First-principles data

adsorbed CCCHCHCHCC on Rh(100) | rev-vdW-DF2 | shortest C-Rh distance (adsorbate C, surface Rh): 1.95 Å | maximum C-C bond length within the adsorbate: 1.46 Å